compound	symmetry	case	lab value	functional	calculated Eg^dir [eV]
hexagonal Lu2O3	No. 191	-	Lu2O3 (cubic, Ia-3): band gap 5.8 eV	LAK	2.656
monoclinic HfPtS4	No. 10	+1.5% equibiaxial strain in (100), other strain components zero	-	HSE03	1.669